Computed values

[DFT-r2SCAN] Mg2CdZnS4 (I-42m): B/G = 2.83, speed of longitudinal sound waves = 5.36 km/s, transverse speed of sound = 2.63 km/s, average sound velocity = 2.95 km/s, Debye temperature TD = 312 K, κph,min = 0.74 W/m-K
[r2SCAN+rVV10] Na2PbPuCl8 (P2/m): magnetic moment per atom = 0.3 μB per atom
[DFT-r2SCAN] TlPaWO6 (Imma): m*_DOS (electrons) = 3.4 m₀, effective DOS Nc (T = 300 K) = 1.6e+20 cm^-3, ΔE to next CB = 0.00 eV, mh* = 2.2 m₀, hole density-of-states effective mass = 4.1 m₀, Nv at 300 K = 2.1e+20 cm^-3
[DFT-r2SCAN] LaIrGeP (P4/nmm, no. 129): mean energy of the filled germanium 4s states measured from the Fermi level = -10.04 eV, occupation n_4p per Ge atom = 2.7, occupation n_3p per P atom = 3.7, mean energy of the filled phosphorus 3p states measured from the Fermi level = -2.57 eV
[r2SCAN+U] Cs2K3PuO6 (C2/m): closest Pu–O contact distance = 2.01 angstrom, closest K–O contact distance = 2.63 angstrom, closest Cs–O contact distance = 2.97 angstrom
[r2SCAN+rVV10] Sr-Pd-Bi compound Sr₂Pd₂Bi (C2/c, no. 15): electronic density of states at the Fermi level N(EF) = 0.43 per eV per atom
[DFT-r2SCAN] V₆C₃N (R3, no. 146): real relative permittivity (n² − k²) at 633 nm = -1.9, imaginary permittivity ε″ at 633 nm = 25
[DFT-r2SCAN] actinium bismuth titanium oxide (AcBiTiO₆) (P3̄1c, no. 163): ab-plane effective electron mass = 0.56 m₀, electron effective mass along [001] = 4.1 m₀